The (100) surface plane of SnCu2Au2 (P4/mbm) (13.8 Å thick film) was studied in SG4, where its density of states within about 0.2 eV of the Fermi level equals 0.334 states/eV per atom. The (110) surface plane of Al5ZnCo4 (P4/mmm) (6.0 Å thick film) was studied in r2SCAN, where its density of states within about 0.2 eV of the Fermi level equals 0.691 states/eV per atom. The (001) surface plane of WZrSi (Pnma) (8.2 Å thick film) was studied in PBEsol, where its density of states within about 0.2 eV of the Fermi level equals 0.687 states/eV per atom. Zn3Au2PdZr3 (P-62m) was studied in vdW-DF3-opt1, where its density of states within about 0.2 eV of the Fermi level equals 0.613 states/eV per atom. The (110) surface plane of Ni3Te2Se4 (C2/m) (3.6 Å thick film) was studied in SOGGA (remark: doubtful: the average over energy may be far from the value at the Fermi level itself, and can even change the other way), where its density of states within about 0.2 eV of the Fermi level equals 0.579 states/eV per atom. The (10-10) surface plane of Sn2NiPd (P-3m1) (13.9 Å thick film) was studied in PBEsol, where its density of states within about 0.2 eV of the Fermi level equals 0.520 states/eV per atom. Within PBEsol, the (101) surface plane of CoCr2 (I4/mmm) (9.4 Å thick film) is found to have a density of states within about 0.2 eV of the Fermi level of 1.276 states/eV per atom. Within r2SCAN+SOC, the (100) surface of SrPdAuSn2 (P4/nmm) (7.0 Å film) is found to have a density of states within about 0.2 eV of the Fermi level of 0.442 states/eV per atom. The (110) surface of Ti2InGa (P4/mmm) (6.1 Å film) was studied in r2SCAN-L, where its density of states within about 0.2 eV of the Fermi level equals 1.260 states/eV per atom. The (10-10) surface plane of VMgN2 (R-3m) (4.2 Å thick film) was studied in PBEsol, where its density of states within about 0.2 eV of the Fermi level equals 0.426 states/eV per atom, its spin polarisation near the Fermi level equals 50.04 % and its largest spin moment on one atom equals 0.901 μB. Within LDA, the (001) surface plane of PdY2Ge (P21/m) (14.5 Å thick film) is found to have a density of states within about 0.2 eV of the Fermi level of 0.431 states/eV per atom. Within LDA, the (100) surface plane of Al2AgCo (I-4m2) (11.0 Å thick film) is found to have a density of states within about 0.2 eV of the Fermi level of 0.376 states/eV per atom. Within r2SCAN+SOC, the (100) surface plane of InPd4Pt2 (C2/m) (8.6 Å thick film) is found to have a density of states within about 0.2 eV of the Fermi level of 1.096 states/eV per atom. Within r2SCAN, the (010) surface plane of ordered LaGa0.5Al2.5 (Amm2) (16.5 Å thick film) (remark: doubtful) is found to have a density of states within about 0.2 eV of the Fermi level of 0.454 states/eV per atom. Al5Ni2Ta (I4/mmm) was studied in LDA, where its density of states within about 0.2 eV of the Fermi level equals 0.286 states/eV per atom. Within PBEsol, the (100) surface plane of CoIrSrSi2 (I-4m2) (8.0 Å thick film) is found to have a density of states within about 0.2 eV of the Fermi level of 0.514 states/eV per atom. Within PBEsol, the (110) surface of Ba4Mg5La (P4/mmm) (8.9 Å film) is found to have a density of states within about 0.2 eV of the Fermi level of 1.275 states/eV per atom. Within r2SCAN, the (100) surface plane of Zn4Cu2Mg (I4/mmm) (9.5 Å thick film) (remark: doubtful) is found to have a density of states within about 0.2 eV of the Fermi level of 0.231 states/eV per atom. The (010) surface plane of Ga9Ag2Mg3 (C2/m) (9.6 Å thick film) was studied in HSE06 (remark: doubtful), where its density of states within about 0.2 eV of the Fermi level equals 0.330 states/eV per atom. Within PBEsol, a (110) film of ScNi (about 9 Å thick, with Cu for the outermost Ni) is found to have a density of states within about 0.2 eV of the Fermi level of 0.959 states/eV per atom. The (100) surface plane of Fe2NpSi2 (I4/mmm) (3.9 Å thick film) was studied in PBEsol+SOC (remark: doubtful), where its density of states within about 0.2 eV of the Fermi level equals 1.082 states/eV per atom, its largest spin moment on one atom equals 1.038 μB and its largest orbital moment on one atom, in size equals 0.512 μB. Within LDA, the (110) surface plane of IrRu (I41/amd) (8.1 Å thick film) is found to have a density of states within about 0.2 eV of the Fermi level of 1.253 states/eV per atom. Within HSEsol, Ni2Ta3 (I4/mmm) is found to have a density of states within about 0.2 eV of the Fermi level of 0.577 states/eV per atom. Within r2SCAN+SOC, the (100) surface plane of Ga3Ti2 (P4/m) (15.5 Å thick film) is found to have a density of states within about 0.2 eV of the Fermi level of 0.560 states/eV per atom.